Calculated properties

In6As5Sb (space group C2, monoclinic), Pb_{In} (next to 4 As), sublattice concentration 1/24 by DFT-PBEsol (remark: doubtful) => substitution energy 0.94 eV
pyrochlore calcium pyroniobate, Sn_{Nb}, sublattice concentration 1/8 by hybrid DFT (HSE06) (remark: doubtful: it includes the strain energy of another functional's geometry) => substitution energy 5.72 eV
Ag3VTe4 (space group Pmn21), Ta substituting for V, 1 in 4 by MACE-MPA-0 (machine-learned potential) => substitution energy 0.05 eV
FeB-type titanium monosilicide (space group Pnma, orthorhombic), Sb_{Ti}, sublattice concentration 1/16 by hybrid DFT (HSE06) => substitution energy 5.43 eV
ferroelectric lithium metatantalate, Al_{Ta}, sublattice concentration 1/8 by MACE-MPA-0 (machine-learned potential) => substitution energy 4.54 eV
Sc5S6 (space group C2/m, monoclinic), Y_{Sc} (site 3 of 3), sublattice concentration 1/15 by PET-OMAD-S (machine-learned potential) => substitution energy -0.12 eV
AgRuY2C (space group P4/mmm, tetragonal), Cd_{Ag}, sublattice concentration 1/6 by GAM (remark: doubtful: it includes the strain energy of another functional's geometry) => substitution energy -0.21 eV
MoCs3O3F3 (space group R3, rhombohedral), W_{Mo}, sublattice concentration 1/4 by TM (remark: doubtful: it includes the strain energy of another functional's geometry) => substitution energy -0.55 eV
InWO4 (space group P21/c, monoclinic), S_{O} (2-fold site), sublattice concentration 1/16 by DFT-PBEsol => substitution energy 3.56 eV
body-centered cubic vanadium metal, Sc_{V}, sublattice concentration 1/32 by DFT (r2SCAN) => substitution energy 1.46 eV
Ti5Se4 (space group I4/m, tetragonal), Ir_{Ti} (12-fold site), sublattice concentration 1/15 by vdW-DF-C09 (remark: doubtful: it includes the strain energy of another functional's geometry) => substitution energy 0.69 eV
Rh3ScY2 (space group P4/mmm, tetragonal), Cd_{Sc}, sublattice concentration 1/4 by DFT (r2SCAN) => substitution energy 1.45 eV